DFT results

According to ωB97M-V//ωB97X-D3(BJ), the gas-phase dissociation tBuSH⁺ → (CH3)2CSH + CH3⁺ (parent molecule: tert-butanethiol) (remark: not checked against measurements) has an E_diss at 0 K of 4.32 eV.